DFT results

NaGeSb (space group P63mc) (-1% biaxial strain in the (0001) plane) was studied in DFT (PBEsol), where its atomic volume equals 27.3 Å³/atom.

monoclinic CdGe₂I₆ (space group C2/m, no. 12) was studied in SCAN+rVV10, where its calculated minimum direct energy gap equals 2.448 eV.